First-principles data

With DFT (r2SCAN), we obtain for Nb2CAs MAX phase (under biaxial strain of +0.75% in the (0001) plane) a mean atomic volume of 14.5 Å³/atom. Calculations on Na2Mn2AsSb (space group P4mm) with DFT-PBEsol (remark: not the ground state) yield a mean atomic volume of 19.4 Å³/atom. With PET-OMAD-S (machine-learned potential), we obtain for HfMoO4F2 (space group Pmmm) (at 2 GPa) a mean atomic volume of 15.3 Å³/atom. Calculations on ordered CrSe0.5Te0.5 (space group Pmn2_1, no. 31) (ε_[100] = +2.4%, uniaxial) with MACE-MPA-0 (machine-learned potential) (remark: doubtful) yield a mean atomic volume of 21.6 Å³/atom.